Calculated properties

r²SCAN+rVV10 with HSE06 band edges gives ferroelectric orthorhombic zirconia(110)/rhombohedral KPrS2(10-14) (remark: 4f levels left out) a valence-band offset (ZrO2 minus KPrS2) of -1.96 eV and a conduction-band offset (ZrO2 minus KPrS2) of 0.470 eV.